Relaxed structures from a DFT study of interstitial H in amorphous In-Hf-Zn oxide (In:Hf:Zn = 3:1:2)

They can include metastable forms and reference structures, such as a clean host or a free molecule. Learned potentials proposed many of the starting structures, and made any amorphous part.

A periodic cell (HHf10In30O85Zn20, charge +1), relaxed in r2SCAN:
146
Lattice="12.2939 0 0 0 12.2939 0 0 0 12.2939" pbc="T T T"
In 11.683 1.572 0.043
O 9.932 3.006 0.046
Zn 2.322 8.262 0.185
O 4.045 9.289 0.229
In 6.975 11.15 0.167
In 5.141 2.152 0.418
O 4.967 4.33 0.453
O 2.004 4.51 0.606
O 8.173 5.223 0.62
O 3.085 1.339 0.729
O 11.439 6.631 0.691
In 3.568 11.445 0.709
O 7.25 9.182 0.91
Zn 11.686 10.77 1.011
O 5.514 12.244 1.142
In 8.252 3.215 1.423
In 5.499 7.905 1.434
Zn 2.099 2.737 1.624
O 11.102 0.294 1.711
O 0.093 2.614 1.814
O 3.844 6.49 1.807
O 1.319 7.848 1.844
Zn 9.193 0.101 1.888
In 1.922 5.758 2.341
O 5.588 2.626 2.438
Hf 11.481 7.624 2.488
O 9.451 7.694 2.509
O 2.782 10.742 2.472
O 8.001 1.514 2.599
In 4.988 4.671 2.589
O 6.581 6.36 2.637
O 11.596 9.656 2.597
Zn 8.511 5.977 2.751
Zn 11.432 4.07 2.93
O 9.497 4.209 2.908
Zn 8.263 9.215 2.859
O 8.178 11.107 2.87
Zn 5.969 0.788 2.997
O 2.892 3.961 3.015
In 2.785 8.64 3.17
O 12.282 5.779 3.315
O 4.852 8.618 3.339
Hf 12.02 1.202 3.378
O 2.006 1.277 3.577
O 2.344 6.862 4.242
Hf 2.489 11.748 4.191
O 0.36 11.786 4.198
O 10.236 0.953 4.268
O 4.902 11.937 4.343
In 8.722 2.414 4.415
O 12.164 2.961 4.402
O 4.963 5.185 4.627
In 6.26 7.006 4.642
O 11.763 7.955 4.598
O 7.115 9.036 4.624
O 1.683 9.708 4.626
Hf 11.771 10.006 4.637
Zn 5.433 10.062 4.57
Zn 8.816 11.748 4.613
In 2.675 2.924 4.76
O 7.48 3.987 4.777
O 8.362 6.756 5.167
O 9.848 10.213 5.206
Hf 0.621 6.454 5.385
O 4.497 2.144 5.579
Zn 3.594 6.21 5.6
O 7.812 0.78 5.723
O 2.081 4.883 5.891
In 5.792 3.734 5.963
O 4.015 9.47 6.033
In 8.618 8.697 6.085
In 8.81 5.076 6.231
O 2.441 11.65 6.215
In 5.627 0.418 6.329
O 9.575 3.097 6.324
In 11.675 2.929 6.388
O 11.627 5.302 6.397
O 1.621 2.329 6.492
O 5.163 6.989 6.521
Hf 2.12 9.601 6.678
O 0.033 10.143 6.689
O 1.494 7.614 6.833
O 6.353 10.95 7.147
O 6.959 4.847 7.338
O 11.111 1.089 7.42
In 9.034 1.241 7.468
O 4.164 4.216 7.614
O 9.916 8.227 7.601
In 5.188 8.864 7.599
In 2.418 0.791 7.665
O 6.288 2.174 7.688
Hf 2.108 4.006 7.742
Zn 11.776 11.669 7.774
O 7.298 8.638 7.908
Zn 11.578 8.919 8.085
O 4.39 0.528 8.199
H 7.109 2.352 8.247
O 0.043 3.471 8.31
O 9.478 5.564 8.253
In 5.446 5.831 8.457
In 11.53 5.51 8.558
O 2.099 9.647 8.738
O 8.831 11.846 8.717
O 0.971 0.185 8.98
O 2.719 2.541 9.025
Hf 4.744 2.605 9.048
Zn 8.066 4.418 8.956
O 4.188 7.432 9.047
Hf 7.231 10.616 8.958
O 8.382 2.541 9.085
O 1.613 5.398 9.056
In 8.684 7.499 9.142
In 2.047 7.502 9.276
O 12.155 7.475 9.285
Zn 12.041 1.825 9.359
O 11.57 10.46 9.39
O 5.272 9.858 9.499
O 7.253 6.058 9.772
Zn 4.671 11.802 9.901
O 5.417 4.237 9.952
O 8.422 9.545 10.268
Hf 1.17 10.864 10.337
O 10.642 0.972 10.516
O 6.574 11.819 10.507
O 11.48 5 10.607
In 9.979 11.15 10.572
Zn 4.827 8.456 10.746
O 4.571 1.628 10.761
O 2.989 11.668 10.942
In 8.684 1.721 10.98
O 0.854 2.458 11.046
Zn 2.534 1.447 11.094
In 1.141 4.639 11.07
O 9.575 7.163 11.059
O 2.322 6.683 11.26
In 11.566 7.965 11.29
O 1.029 9.104 11.313
In 6.531 5.132 11.558
O 5.463 6.98 11.827
O 0.347 11.802 11.93
O 7.123 2.693 11.994
In 10.073 5.257 12.057
Zn 8.742 8.625 12.085
O 10.494 9.666 12.116
Zn 3.723 5.743 12.221
O 8.781 12.173 12.18

A periodic cell (HHf10In30O85Zn20, charge +1), relaxed in HSE06:
146
Lattice="12.2939 0 0 0 12.2939 0 0 0 12.2939" pbc="T T T"
In 11.69 1.57 0.044
O 9.952 3.02 0.02
Zn 2.311 8.264 0.177
O 4.036 9.29 0.229
In 6.965 11.155 0.163
In 5.152 2.155 0.415
O 4.993 4.331 0.449
O 2.003 4.53 0.602
O 8.185 5.218 0.578
O 3.094 1.341 0.74
O 11.43 6.654 0.674
In 3.566 11.448 0.717
O 7.24 9.195 0.902
Zn 11.673 10.777 1.005
O 5.507 12.233 1.139
In 8.302 3.213 1.395
In 5.484 7.913 1.437
Zn 2.1 2.747 1.624
O 11.091 0.302 1.703
O 0.095 2.604 1.818
O 3.861 6.467 1.813
Zn 9.173 0.119 1.887
O 1.339 7.84 1.853
In 1.941 5.763 2.35
O 5.523 2.61 2.44
Hf 11.493 7.62 2.487
O 9.464 7.697 2.513
O 2.773 10.76 2.476
O 7.996 1.552 2.597
In 4.987 4.663 2.581
Zn 8.51 5.986 2.648
O 6.584 6.375 2.633
O 11.609 9.644 2.596
Zn 11.43 4.075 2.94
O 9.496 4.231 2.867
Zn 8.257 9.219 2.862
O 8.187 11.113 2.879
Zn 5.925 0.787 2.995
O 2.887 3.965 3.024
In 2.775 8.658 3.174
O 0.009 5.777 3.308
O 4.829 8.645 3.311
Hf 12.013 1.2 3.376
O 1.991 1.281 3.607
O 10.222 0.943 4.248
O 2.361 6.874 4.24
Hf 2.472 11.747 4.202
O 0.351 11.778 4.189
In 8.716 2.396 4.425
O 12.115 2.946 4.412
O 4.9 11.933 4.367
O 4.997 5.175 4.613
In 6.306 6.976 4.647
O 11.784 7.947 4.592
O 7.113 9.012 4.627
O 1.688 9.715 4.637
Zn 5.425 10.044 4.58
Hf 11.774 9.993 4.638
Zn 8.828 11.741 4.62
In 2.704 2.917 4.759
O 7.493 3.964 4.8
O 8.363 6.755 5.229
O 9.849 10.188 5.206
Hf 0.649 6.453 5.385
O 4.514 2.148 5.579
Zn 3.623 6.205 5.577
O 7.828 0.781 5.744
O 2.114 4.884 5.881
In 5.797 3.73 5.963
In 8.619 8.691 6.095
O 4.013 9.47 6.062
In 8.791 5.055 6.242
O 2.426 11.651 6.228
In 5.631 0.42 6.339
O 9.583 3.099 6.323
In 11.671 2.924 6.398
O 11.689 5.303 6.428
O 1.633 2.337 6.481
O 5.189 6.98 6.505
Hf 2.118 9.604 6.693
O 0.031 10.135 6.69
O 1.509 7.613 6.834
O 6.353 10.967 7.152
O 6.948 4.834 7.339
O 11.101 1.083 7.412
In 9.037 1.24 7.482
O 4.162 4.214 7.62
O 9.904 8.245 7.622
In 5.195 8.836 7.594
In 2.416 0.803 7.66
O 6.281 2.17 7.697
Hf 2.1 4.008 7.733
Zn 11.787 11.67 7.778
O 7.297 8.648 7.902
Zn 11.576 8.918 8.1
O 4.378 0.539 8.2
O 9.483 5.557 8.247
H 7.099 2.341 8.25
O 0.044 3.461 8.307
In 5.443 5.817 8.452
In 11.53 5.506 8.564
O 8.81 11.861 8.741
O 2.078 9.623 8.754
O 0.982 0.182 8.975
O 2.716 2.548 9.013
Zn 8.061 4.417 8.951
O 4.189 7.41 9.028
Hf 7.214 10.613 8.959
O 8.378 2.534 9.088
Hf 4.737 2.609 9.05
O 1.614 5.384 9.068
In 8.676 7.5 9.134
In 2.05 7.48 9.263
O 12.161 7.468 9.295
Zn 12.057 1.823 9.374
O 11.562 10.472 9.398
O 5.259 9.837 9.472
O 7.252 6.065 9.763
O 5.436 4.238 9.947
Zn 4.646 11.783 9.889
O 8.416 9.549 10.258
Hf 1.156 10.865 10.348
O 10.644 0.971 10.526
O 6.533 11.781 10.514
O 11.489 4.995 10.604
In 9.96 11.159 10.56
Zn 4.811 8.45 10.741
O 4.56 1.649 10.77
In 8.699 1.729 10.977
O 9.579 7.175 11.041
O 2.982 11.661 10.957
Zn 2.538 1.444 11.115
O 0.859 2.466 11.062
In 1.141 4.642 11.073
O 2.337 6.696 11.246
In 11.553 7.989 11.281
O 0.999 9.127 11.348
In 6.524 5.156 11.55
O 5.468 6.989 11.837
O 0.353 11.822 11.932
O 7.143 2.666 12.012
In 10.084 5.28 12.033
Zn 8.734 8.646 12.067
O 10.483 9.687 12.099
Zn 3.725 5.744 12.23
O 8.759 12.179 12.166

A periodic cell (Hf10In30O85Zn20), relaxed in r2SCAN:
145
Lattice="12.2939 0 0 0 12.2939 0 0 0 12.2939" pbc="T T T"
In 11.768 1.579 0.077
O 10.001 3.036 0.131
Zn 2.303 8.279 0.18
O 4.022 9.296 0.232
In 5.179 2.151 0.4
O 4.979 4.334 0.446
In 7.012 11.178 0.385
O 2.013 4.528 0.623
O 8.179 5.247 0.612
O 3.098 1.382 0.662
O 11.445 6.655 0.701
In 3.529 11.468 0.693
O 7.259 9.14 0.941
Zn 11.688 10.769 1.014
O 5.463 12.257 1.219
In 5.497 7.895 1.445
In 8.291 3.273 1.465
Zn 2.142 2.749 1.629
O 11.147 0.299 1.724
O 3.857 6.474 1.833
Zn 9.236 0.187 1.921
O 0.138 2.627 1.858
O 1.334 7.848 1.855
In 1.926 5.762 2.364
O 5.515 2.619 2.452
Hf 11.491 7.625 2.506
O 2.771 10.757 2.477
O 7.996 1.561 2.605
In 4.987 4.664 2.607
O 9.473 7.702 2.556
O 11.615 9.656 2.603
O 6.589 6.356 2.655
O 8.168 11.118 2.779
O 9.527 4.258 2.948
Zn 8.528 6.004 2.899
Zn 8.275 9.216 2.864
O 2.876 3.968 3.048
Zn 11.451 4.064 2.978
Zn 5.848 0.826 3.059
In 2.777 8.647 3.189
O 12.289 5.781 3.34
O 4.841 8.621 3.343
Hf 12.042 1.204 3.398
O 2.025 1.272 3.585
O 10.234 0.954 4.229
Hf 2.509 11.749 4.213
O 0.364 11.793 4.228
O 2.342 6.858 4.268
In 8.707 2.402 4.444
O 4.857 11.923 4.377
O 12.168 2.945 4.465
O 11.781 7.961 4.617
O 7.102 9.042 4.613
O 1.676 9.716 4.637
Hf 11.766 10.012 4.643
Zn 5.414 10.056 4.59
Zn 8.797 11.751 4.583
O 7.476 4.002 4.75
O 4.971 5.158 4.652
In 6.239 6.994 4.654
In 2.652 2.923 4.793
O 8.361 6.761 5.137
O 9.819 10.202 5.138
Hf 0.615 6.447 5.419
O 4.474 2.132 5.558
Zn 3.593 6.171 5.611
O 7.796 0.755 5.655
In 5.833 3.672 5.984
O 2.082 4.878 5.955
O 3.987 9.473 6.035
In 8.59 8.72 6.086
In 8.818 5.101 6.242
O 2.426 11.654 6.238
O 9.525 3.123 6.332
In 5.66 0.424 6.362
In 11.611 2.853 6.444
O 11.597 5.305 6.405
O 1.619 2.3 6.538
O 5.145 6.999 6.517
Hf 2.096 9.62 6.694
O 0.004 10.186 6.699
O 1.465 7.63 6.855
O 6.373 10.927 7.16
O 6.96 4.887 7.318
O 10.897 1.109 7.502
In 8.701 1.428 7.604
O 6.437 2.092 7.612
O 4.211 4.173 7.626
O 9.915 8.269 7.575
In 5.184 8.87 7.585
In 2.451 0.77 7.715
Hf 2.143 3.949 7.793
Zn 11.676 11.723 7.77
O 7.289 8.627 7.901
Zn 11.574 8.944 8.1
O 4.426 0.473 8.219
O 0.051 3.456 8.323
O 9.461 5.602 8.257
In 5.442 5.835 8.454
In 11.513 5.489 8.563
O 2.07 9.655 8.749
O 8.674 11.979 8.867
O 0.925 0.199 8.96
Hf 4.942 2.55 8.968
Zn 7.996 4.434 8.968
O 4.163 7.412 9.043
Hf 7.192 10.599 9.026
O 2.836 2.501 9.058
O 1.629 5.376 9.064
In 8.694 7.505 9.123
O 8.677 2.728 9.272
In 2.03 7.494 9.271
O 12.141 7.475 9.279
Zn 11.959 1.825 9.367
O 11.529 10.493 9.4
O 5.222 9.835 9.468
O 7.219 6.129 9.768
O 5.551 4.188 9.918
Zn 4.692 11.804 9.967
O 8.463 9.512 10.222
Hf 1.143 10.891 10.332
O 10.699 0.945 10.613
O 11.491 5.027 10.619
In 9.931 11.177 10.59
O 4.707 1.597 10.72
Zn 4.806 8.459 10.746
O 6.52 11.621 10.684
O 2.971 11.698 10.919
Zn 2.611 1.519 11.004
O 0.878 2.484 11.04
In 8.763 1.77 11.061
In 1.145 4.652 11.086
O 9.575 7.163 11.061
O 2.316 6.69 11.267
In 11.549 7.981 11.287
O 1.011 9.115 11.302
In 6.546 5.147 11.556
O 5.44 6.983 11.833
O 0.416 11.79 11.984
O 7.163 2.696 12.063
In 10.084 5.269 12.072
Zn 8.72 8.627 12.062
O 10.474 9.683 12.125
Zn 3.721 5.75 12.239
O 8.787 12.202 12.224

A periodic cell (HHf10In30O85Zn20, charge -1), relaxed in r2SCAN:
146
Lattice="12.2939 0 0 0 12.2939 0 0 0 12.2939" pbc="T T T"
In 9.998 5.202 0.02
Zn 3.58 5.772 0.006
In 11.698 1.596 0.051
O 9.912 2.914 0.146
Zn 2.221 8.294 0.242
O 4.885 4.343 0.263
O 7.938 5.064 0.27
In 5.119 2.17 0.362
In 7.084 11.238 0.419
O 1.936 4.579 0.749
O 11.479 6.625 0.742
O 3.09 1.404 0.811
O 7.16 9.147 0.885
O 3.688 9.343 0.973
Zn 11.662 10.72 0.983
In 3.538 11.536 1.01
O 5.511 0.031 1.241
In 8.054 3.314 1.473
In 5.397 7.989 1.465
O 11.208 0.272 1.696
Zn 2.057 2.786 1.699
O 0.067 2.651 1.878
O 3.864 6.448 1.9
Zn 9.305 0.203 1.974
O 1.305 7.863 1.968
O 5.855 2.852 2.331
O 9.627 4.691 2.265
In 5.017 4.755 2.516
In 1.952 5.794 2.518
Hf 11.51 7.616 2.525
O 9.487 7.771 2.472
O 6.616 6.436 2.574
O 11.6 9.658 2.613
O 8.105 11.12 2.601
O 8.185 1.651 2.702
Zn 11.376 4.116 2.821
Zn 8.312 9.234 2.781
Zn 6.293 0.971 2.908
Zn 8.54 6.12 3.032
O 3.037 11.054 2.986
O 2.943 3.94 3.114
In 2.754 8.852 3.206
Hf 11.899 1.176 3.392
O 0.005 5.731 3.418
O 4.839 8.636 3.473
O 1.717 1.339 3.698
O 10.102 0.55 4.127
Zn 5.604 10.24 4.173
O 2.299 6.997 4.329
O 5.956 12.05 4.342
O 11.326 2.885 4.402
O 0.173 11.814 4.383
O 7.191 9.069 4.528
In 8.979 2.247 4.643
O 7.898 4.011 4.604
O 5.092 5.288 4.591
In 6.227 7.145 4.562
O 11.677 7.916 4.622
Zn 8.487 11.623 4.579
Hf 2.218 11.848 4.623
O 1.527 9.736 4.715
Hf 11.62 9.99 4.676
In 2.872 2.736 4.817
H 4.737 2.782 4.858
O 8.398 6.724 5.086
O 9.67 10.148 5.13
Zn 3.582 6.173 5.524
Hf 0.537 6.448 5.463
O 3.591 0.735 5.662
In 6.109 3.772 5.683
O 7.984 0.738 5.892
O 2.012 4.962 5.946
In 8.597 8.646 6.106
O 3.759 9.874 6.125
In 9.06 5.161 6.3
In 5.704 0.351 6.36
O 5.084 7.202 6.373
O 1.558 2.423 6.466
In 11.663 2.875 6.472
O 11.408 5.33 6.464
O 9.547 3.075 6.604
O 12.044 9.87 6.71
O 1.599 11.565 6.657
Hf 1.901 9.512 6.791
O 1.35 7.537 6.955
O 7.029 4.983 7.136
O 5.968 2.278 7.167
O 6.418 10.919 7.205
In 5.156 9.084 7.411
O 11.184 1.012 7.467
O 9.871 7.907 7.581
In 2.585 0.766 7.656
In 9.076 1.125 7.659
O 4.141 4.314 7.662
Zn 12.059 11.639 7.691
Hf 2.093 4.047 7.778
O 7.281 8.625 7.813
In 5.436 5.936 8.155
Zn 11.36 8.872 8.234
O 4.543 0.46 8.368
O 0.014 3.481 8.368
O 9.27 5.378 8.52
Zn 7.826 4.023 8.718
In 11.374 5.424 8.731
O 2.011 9.582 8.841
O 8.865 11.687 8.817
O 2.832 2.534 8.882
Hf 4.881 2.593 8.878
O 4.029 7.364 8.852
Hf 7.229 10.524 9.06
O 1.178 0.266 9.182
O 8.221 2.247 9.175
O 1.559 5.34 9.179
In 8.577 7.401 9.178
In 1.972 7.448 9.325
Zn 12.134 1.775 9.387
O 12.05 7.4 9.368
O 5.237 9.772 9.433
O 11.641 10.494 9.381
O 6.002 4.102 9.658
O 6.679 6.703 9.73
Zn 4.702 11.769 10.087
O 8.46 9.387 10.209
Zn 5.187 8.101 10.32
Hf 1.23 10.861 10.408
O 10.707 0.985 10.507
In 10.043 11.146 10.58
O 4.52 1.718 10.706
O 6.563 11.589 10.689
O 11.384 4.929 10.774
Zn 2.573 1.418 11.09
In 8.743 1.7 11.081
O 0.929 2.489 11.113
O 9.481 7.065 11.14
In 1.059 4.667 11.203
O 3.059 11.575 11.174
O 2.191 6.714 11.339
In 6.356 5.319 11.353
In 11.482 7.904 11.351
O 0.909 9.126 11.418
O 5.186 7.065 11.891
O 0.342 11.803 11.96
Zn 8.663 8.591 12.071
O 10.435 9.633 12.118
O 7.128 2.275 12.184
O 8.915 12.12 12.207

A periodic cell (HHf10In30O85Zn20, charge -1), relaxed in HSE06:
146
Lattice="12.2939 0 0 0 12.2939 0 0 0 12.2939" pbc="T T T"
In 9.995 5.216 0.01
Zn 3.585 5.783 0.013
In 11.695 1.59 0.06
O 9.915 2.907 0.137
O 7.946 5.024 0.218
O 4.894 4.35 0.256
Zn 2.22 8.308 0.251
In 5.127 2.184 0.352
In 7.044 11.238 0.36
O 1.933 4.598 0.747
O 11.471 6.643 0.727
O 3.112 1.412 0.822
O 7.159 9.178 0.885
O 3.712 9.352 0.954
Zn 11.665 10.723 0.979
In 3.539 11.539 1.011
O 5.512 0.017 1.23
In 8.069 3.302 1.449
In 5.398 7.998 1.46
O 11.175 0.274 1.702
Zn 2.06 2.797 1.695
Zn 9.271 0.192 1.942
O 0.068 2.64 1.875
O 3.882 6.44 1.906
O 1.332 7.856 1.986
O 9.624 4.694 2.242
O 5.876 2.87 2.308
In 5.028 4.754 2.513
In 1.974 5.796 2.529
Hf 11.532 7.61 2.521
O 9.508 7.771 2.485
O 6.621 6.447 2.571
O 11.618 9.646 2.61
O 8.203 1.663 2.704
O 8.108 11.128 2.672
Zn 11.374 4.117 2.827
Zn 8.342 9.244 2.787
Zn 6.311 0.972 2.894
Zn 8.548 6.127 3.03
O 2.981 11.043 2.957
O 2.946 3.94 3.121
In 2.769 8.854 3.223
Hf 11.904 1.176 3.389
O 0.024 5.729 3.409
O 4.856 8.662 3.458
O 1.715 1.333 3.706
Zn 5.701 10.261 4.121
O 10.129 0.581 4.168
O 2.314 6.997 4.334
O 5.85 12.092 4.326
O 11.352 2.889 4.405
O 0.18 11.8 4.359
O 7.209 9.044 4.534
In 8.975 2.244 4.649
O 7.895 3.992 4.627
O 5.112 5.285 4.583
In 6.231 7.144 4.552
O 11.698 7.907 4.614
Zn 8.589 11.628 4.604
Hf 2.216 11.839 4.622
O 1.541 9.73 4.734
Hf 11.652 9.971 4.675
In 2.861 2.725 4.814
H 4.722 2.791 4.863
O 8.401 6.705 5.101
O 9.701 10.108 5.138
Zn 3.597 6.166 5.521
Hf 0.55 6.441 5.47
O 3.565 0.744 5.675
In 6.109 3.766 5.684
O 7.99 0.73 5.889
O 2.022 4.976 5.963
In 8.617 8.619 6.103
O 3.739 9.858 6.175
In 5.678 0.355 6.346
In 9.05 5.144 6.309
O 5.107 7.196 6.367
O 1.548 2.442 6.458
In 11.658 2.866 6.474
O 11.413 5.344 6.477
O 9.556 3.075 6.593
O 12.045 9.872 6.718
O 1.593 11.566 6.658
Hf 1.892 9.514 6.822
O 1.345 7.537 6.964
O 7.019 4.968 7.136
O 5.954 2.269 7.158
O 6.393 10.936 7.195
In 5.173 9.077 7.388
O 11.172 1.015 7.474
O 9.862 7.922 7.607
In 2.566 0.77 7.652
In 9.072 1.125 7.654
O 4.13 4.313 7.686
Zn 12.056 11.641 7.704
Hf 2.078 4.046 7.784
O 7.29 8.645 7.793
In 5.433 5.924 8.146
Zn 11.375 8.862 8.241
O 4.516 0.471 8.368
O 0 3.486 8.363
O 9.268 5.387 8.511
Zn 7.821 4.026 8.727
In 11.362 5.422 8.737
O 4.021 7.332 8.844
O 8.85 11.694 8.815
O 2.816 2.527 8.866
Hf 4.863 2.593 8.874
O 1.982 9.559 8.875
Hf 7.215 10.525 9.033
O 1.166 0.257 9.178
O 8.274 2.259 9.176
O 1.556 5.322 9.206
In 8.568 7.41 9.178
In 1.975 7.423 9.324
Zn 12.13 1.775 9.401
O 12.052 7.389 9.387
O 5.236 9.751 9.404
O 11.626 10.494 9.4
O 6.006 4.092 9.66
O 6.68 6.69 9.708
Zn 4.664 11.734 10.053
O 8.437 9.396 10.202
Zn 5.179 8.077 10.296
Hf 1.205 10.865 10.427
O 10.702 0.966 10.529
In 10.015 11.145 10.567
O 4.502 1.756 10.71
O 6.527 11.582 10.654
O 11.378 4.928 10.778
Zn 2.569 1.421 11.113
In 8.753 1.704 11.079
O 0.919 2.496 11.129
O 9.478 7.081 11.132
In 1.046 4.672 11.215
O 3.047 11.577 11.18
In 6.349 5.322 11.342
O 2.202 6.734 11.338
In 11.473 7.924 11.35
O 0.877 9.157 11.476
O 5.212 7.07 11.893
O 0.362 11.834 11.984
Zn 8.659 8.613 12.06
O 10.425 9.652 12.104
O 7.138 2.227 12.196
O 8.876 12.104 12.194

A periodic cell (HHf10In30O85Zn20, charge +1), relaxed in r2SCAN:
146
Lattice="12.2939 0 0 0 12.2939 0 0 0 12.2939" pbc="T T T"
In 11.758 1.585 0.08
O 9.993 3.04 0.128
Zn 2.311 8.281 0.197
O 4.034 9.291 0.242
In 6.96 11.154 0.226
In 5.163 2.141 0.39
O 5.001 4.334 0.428
O 8.195 5.249 0.635
O 3.075 1.353 0.675
O 2.049 4.509 0.661
O 11.444 6.653 0.724
In 3.522 11.461 0.698
O 7.246 9.171 0.939
Zn 11.692 10.783 1.026
O 5.478 12.229 1.168
In 8.288 3.237 1.462
In 5.483 7.904 1.464
O 11.117 0.312 1.733
Zn 2.149 2.727 1.663
Zn 9.199 0.118 1.898
O 0.122 2.643 1.859
O 3.86 6.459 1.874
O 1.335 7.847 1.871
O 5.451 2.564 2.427
In 1.918 5.756 2.39
Hf 11.501 7.642 2.51
O 9.469 7.74 2.514
O 2.787 10.743 2.49
O 8.007 1.531 2.615
In 4.979 4.62 2.626
Zn 8.524 6.055 2.647
O 11.613 9.671 2.614
O 6.58 6.335 2.666
Zn 8.267 9.242 2.861
O 8.179 11.126 2.885
Zn 5.934 0.78 3.006
Zn 11.417 4.076 2.987
O 9.464 4.238 2.996
O 2.871 3.97 3.082
In 2.778 8.646 3.212
Hf 12.048 1.207 3.39
O 12.27 5.785 3.356
O 4.846 8.608 3.379
O 2.013 1.276 3.573
O 0.377 11.795 4.215
Hf 2.509 11.752 4.211
O 10.286 0.933 4.302
O 2.316 6.866 4.293
In 8.777 2.375 4.428
O 7.163 3.716 4.426
O 4.885 11.933 4.37
O 12.165 2.965 4.465
H 7.553 4.6 4.465
O 11.767 7.973 4.621
O 7.115 9.011 4.621
O 1.67 9.719 4.649
Zn 5.429 10.064 4.613
Zn 8.824 11.743 4.648
O 4.97 5.173 4.68
In 6.218 7.019 4.655
Hf 11.769 10.028 4.656
In 2.601 2.917 4.808
O 8.342 6.645 5.138
O 9.832 10.188 5.209
Hf 0.589 6.47 5.436
O 4.41 2.155 5.622
Zn 3.573 6.178 5.623
O 7.814 0.792 5.665
O 2.023 4.895 5.984
O 3.984 9.471 6.049
In 5.772 3.688 6.059
In 8.601 8.676 6.074
O 9.479 3.239 6.247
O 2.433 11.661 6.235
In 5.634 0.44 6.337
In 11.581 2.82 6.43
O 11.452 5.415 6.441
In 9.175 5.328 6.466
O 5.139 7.01 6.53
O 1.58 2.302 6.553
Hf 2.092 9.631 6.707
O 12.289 10.191 6.715
O 1.435 7.643 6.866
O 6.353 10.942 7.133
O 7.067 4.916 7.202
O 10.866 1.129 7.489
O 9.934 8.076 7.526
In 8.686 1.424 7.589
O 6.412 2.111 7.583
In 5.181 8.879 7.602
In 2.434 0.773 7.715
O 4.215 4.224 7.677
Hf 2.126 3.954 7.806
Zn 11.637 11.729 7.782
O 7.321 8.653 7.878
Zn 11.534 8.919 8.077
O 4.416 0.476 8.216
O 0.023 3.481 8.293
In 5.492 5.861 8.408
O 9.488 5.544 8.522
In 11.566 5.506 8.653
O 2.088 9.664 8.759
O 8.744 11.925 8.79
O 0.898 0.205 8.957
O 2.827 2.51 9.047
Hf 4.927 2.527 8.97
Zn 7.878 4.367 8.952
Hf 7.218 10.618 8.965
O 1.614 5.38 9.08
O 4.167 7.407 9.055
O 8.676 2.692 9.248
In 8.685 7.524 9.176
In 2.04 7.509 9.302
O 12.15 7.498 9.307
Zn 11.956 1.845 9.374
O 11.519 10.467 9.388
O 5.265 9.824 9.493
O 5.79 4.106 9.835
O 7.157 6.211 9.751
Zn 4.666 11.768 9.928
O 8.444 9.529 10.241
Hf 1.134 10.888 10.329
O 10.69 0.946 10.613
In 9.941 11.171 10.589
O 6.538 11.734 10.561
O 4.66 1.621 10.726
O 11.55 5.022 10.683
Zn 4.827 8.429 10.747
O 2.968 11.685 10.912
Zn 2.591 1.496 11.023
O 0.875 2.481 11.033
In 8.751 1.762 11.052
In 1.195 4.644 11.128
O 9.573 7.171 11.1
O 2.329 6.682 11.291
In 11.559 7.986 11.315
O 1.026 9.117 11.312
In 6.557 5.165 11.547
O 5.447 6.978 11.866
O 0.404 11.796 11.98
O 7.166 2.679 12.073
In 10.099 5.261 12.067
Zn 8.74 8.643 12.102
O 10.486 9.691 12.134
O 8.764 12.174 12.21
Zn 3.733 5.756 12.281
